First-principles data

[DFT (r2SCAN)] NiAs-type BeSe: V/N = 14.8 Å³/atom
[r2SCAN+U] Cs3VCl6·4H2O (space group Immm): V/N = 20.5 Å³/atom
[DFT (r2SCAN)] YSc2Rh (space group Immm, No. 71): V/N = 22.5 Å³/atom
[DFT (r2SCAN)] MoNi4Pd2 (space group P1): V/N = 12.4 Å³/atom
[r2SCAN+rVV10] Tl4ThTe4 (space group C2/m, No. 12): V/N = 36.3 Å³/atom
[DFT (r2SCAN)] LaRh2ZnSi (space group P4/nmm, No. 129): V/N = 17.9 Å³/atom
[DFT (r2SCAN)] Sr3Ni2Zn9 (space group Immm, No. 71): V/N = 19.4 Å³/atom
[DFT (r2SCAN)] BaLa2Zn6 (space group P6/mmm, No. 191): V/N = 24.2 Å³/atom